Computed values

MACE-MPA-0 (machine-learned potential) run on Pb₄SeSTe₂ (P2/m) finished: E_mix (ref. Pb₂SeTe and Pb₂STe, both R-3m) = 1.205 meV per atom